Formula, Symmetry, Case, Functional, Remark, Result
V2Pd, Cmmm, -, MEAM (force field), doubtful: it relaxed to a cell whose proportions differ from the given one's by over 8%, highest Γ-point phonon frequency of the simulation cell 393.8 cm-1
Zr3Sc3Rh4In6, Amm2, -, SCAN+rVV10, -, volume per atom 20 Å³ per atom
AgZnGaS3, Cm, -1% (001) biaxial strain, HSE06, doubtful, mh* (harmonic average over directions) 1.028 m0
C14H4Se12, P-1, -, HSE06+D3(BJ), doubtful: it includes the strain energy of another functional's geometry, formation energy per atom 0.5 eV atom⁻¹